Formula	Space group	Case	Functional	Remark	Defect formation energy [eV]
La6IrCoPt2	R3	neutral La-on-Pt antisite (next to 1 Ir and 6 La), 30-atom cell, from the pure elements	AM05	doubtful: it includes the strain energy of another functional's geometry	3.1
Ba$_2$ZrFeO$_6$	I4/mmm, no. 139	neutral interstitial N atom, 30-atom cell, from the pure elements	HSE	doubtful: it includes the strain energy of another functional's geometry	2.1